Calculated properties

loss of one O atom from adsorbed CH3O to the Rh(100) surface, leaving CH3* and O* | r2SCAN+rVV10//rev-vdW-DF2 (remark: not checked against measurements) | reaction energy (each species adsorbed separately): -0.29 eV
corundum (alumina), C on the O site neighboring C on the O site, charge +1, spin 1/2, about C1 symmetry, nucleus: Al with 3 O at 1.74 to 1.80 Å and 2 C at 2.02 to 2.06 Å, 2.02 Å from the atom with the most spin | DD-PBE0 on HSE06 geometries | quadrupole coupling eQVzz/h of ²⁷Al: -10.0 MHz | net spin on the atom (in its Voronoi cell): 0.015 electrons
non-crystalline In–Ga–Zn oxide with [In]:[Ga]:[Zn] = 10:1:1, O atom (bonded to 4 In; 2.92 Å from the defect) at an O vacancy with one H 3.3 Å away (charge -1; as H on metal; the missing O was bonded to 2 Ga and 1 Zn; the metals nearest to the vacant site are Ga at 1.6 Å, In at 2.0 Å, Ga at 2.2 Å, Zn at 3.3 Å and In at 3.7 Å) | LAK on r2SCAN geometries (remark: such values missed their lab check; a learned potential made the glass; it may ionize in a larger cell; metals trap two of the electrons, and in HSE06 such forms are almost never as stable as charge +1; includes a lasting rearrangement of the glass; the sign means little, as η is near 1) | quadrupole coupling C_Q of ¹⁷O: -1.91 MHz
monoclinic ZrO2 (P21/c) with uncompensated O vacancies on 1.56% of O sites, coherent with the polar phase's (111) plane at 0% biaxial strain, in its own energetically preferred orientation, Zr32O63 simulation cell | r2SCAN+rVV10 (remark: not checked against measurements; the monoclinic phase is strongly distorted) | energy relative to the polar Pca21 film: 50.0 meV per formula unit
GaAs (gallium arsenide) (F-43m), C on Ga's site at the Ga core of the perfect 60° dislocation, Burgers vector 1/2⟨110⟩, line along ⟨110⟩, glide plane (111), core structure: glide set, with a 5/7 ring and a single period, one defect per 16.0 Å of line | DFT-r2SCAN | distance from C to its nearest atom (at the core, charge 0): 1.95 Å | Löwdin charge of C (at the core, charge 0): -0.53 e | Hirshfeld moment of C (at the core, charge 0): 0.55 μB | distance of its best site from the core's centre (charge 0): 1.2 Å | excess Voronoi volume of its best site in the clean core (charge 0): 16.6 %
4H-SiC (P63mc), vanadium (V, which isn't a vacancy) on Si's site next to a vacancy of Si, in its lowest form at each charge | DFT-HSE06 (remark: the spin is unsure; not checked against measurements) | relaxation volume (charge -1, Fermi level at the valence band top): 4.4 Å³ | relaxation volume (charge -1, Fermi level at the conduction band bottom): 4.1 Å³ | slope of the formation energy with tensile biaxial strain in the (001) plane (charge -1, Fermi level at the valence band top): -86 meV/% | slope of the formation energy with tensile strain under uniaxial stress along [100] (charge -1, Fermi level at the valence band top, minimum over orientations): -63 meV/% | slope of the formation energy with tensile strain under uniaxial stress along [100] (charge -1, Fermi level at the valence band top, maximum over orientations): -20 meV/%
the gas-phase dissociation Si(OMe)3(acac) → Si(OMe)2(acac) + OCH3, acac: acetylacetonato | B2GP-PLYP-D3(BJ)//ωB97X-D3(BJ) (remark: not checked against measurements) | bond dissociation energy at 0 K: 3.06 eV
substitutional Zn on Al sites at the Σ3 (111)[1-10] STGB in CsCl-structured NiAl, areal solute density 1.76 atoms/nm² | r2SCAN + Landauer transport (remark: this method missed its lab check on pure metals' clean boundaries; the solute hardly binds there; the solute's site lies off the boundary plane; may not be converged) | specific resistance added to the clean boundary's: 0.031 fΩ m² | specific resistance: 0.730 fΩ m² | mean electron reflection probability: 44.1 % | Landauer conductance per area: 0.6040 ×10¹⁵ S/m²
β-gallium oxide (C2/m), Sr on the Ga site, q = -1 defects on Ga(oct) sites at 1E20/cm³, excl. free-carrier scattering | r2SCAN + T-matrix and Boltzmann transport (remark: this method missed its lab check on dopants that give free carriers) | mean phonon-defect scattering rate from the mass change alone (1.5 THz): 0.030 ns⁻¹ | mean phonon-defect scattering rate from the mass change alone (2 THz): 0.12 ns⁻¹ | mean phonon-defect scattering rate from the mass change alone (3 THz): 0.76 ns⁻¹ | mean phonon-defect scattering rate from the mass change alone (4 THz): 5.1 ns⁻¹ | mean phonon-defect scattering rate from the mass change alone (6 THz): 4.1 ns⁻¹
the reaction CH3OH* → CH3O* + H* on Ir(211) precovered with 12.8 F per nm², 1.09 nm² cell | r2SCAN+rVV10//rev-vdW-DF2 (remark: the same calculation in rev-vdW-DF2 missed its lab check on clean surfaces' barriers; the layer rearranges into a higher form than its reference, and a lower one may exist; the barrier may be far too high, as the path may not begin at the reactant's lowest pose) | reverse activation barrier from the separately adsorbed products: 0.84 eV
gas-phase oxidative addition WCp2 + SiH2Cl2 → W(SiH2Cl)Cp2Cl | r2SCAN-D4//ωB97X-D3(BJ) (remark: the same calculation in ωB97M-V missed its lab check on activation energies; strong spin-orbit coupling is left out) | activation enthalpy at 298 K (from separated reactants, triplet path): -3.6 kJ/mol
elementary step AlH2Cl* → AlHCl* + H* on the Al/Cu-terminated η2-CuAl(001) surface, with cell axes ordered b < c < a | rev-vdW-DF2 (remark: this method missed its lab check) | activation barrier from the adsorbed reactant: 0.70 eV | energy of the transition state relative to the gas-phase reactant: -1.40 eV
TiSi (titanium monosilicide) (Pnma), neutral Si vacancy | optB86b-vdW on r2SCAN geometries (remark: not checked against measurements) | formation energy (against bulk Si): 2.80 eV
bare θ-TaN(0001), ending in Ta, ordered monolayer of the phosphonic acid C4H11O3P (R-PO(OH)2 → RPO3H* + ½ H2, R = butyl) | r2SCAN+rVV10 on rev-vdW-DF2 geometries (remark: not checked against measurements; the uncoated surface has a lower, rebuilt form; a small difference, which magnifies errors; at one density or more, a head's P has sunk onto the metal, so it's no plain phosphonate; at one density or more, a proton has passed between the heads, so the equation gives their average form; at one density or more, a packing that reacted further is lower, so the layer may not last) | reaction energy per added molecule (on going from 3.36 to 3.84 per nm², negative if favourable): -5.5 eV
bilayer of GaSe-type GaInS2 (S-In-Ga-S from the bottom) on PtSe2 in AbC AbbA stacking, site order bottom to top, uppercase = anion, coherently strained layers | HSE06 on r2SCAN+rVV10 geometries (remark: not checked against measurements) | calculated band gap: 1.93 eV
dissociation of adsorbed MoOCl4 into adsorbed MoOCl3 and Cl on the H-covered, Si-terminated Mo3Si(110) surface (14.8 H nm⁻²), periodic surface cell of 1.35 square nanometres | rev-vdW-DF2 (remark: this method missed its lab check on clean surfaces' barriers; the saddle has no imaginary mode on a rigid slab; the layer rearranges into a higher form than its reference, and a lower one may exist) | energy of the transition state less that on the clean surface, both relative to the gas: 0.59 eV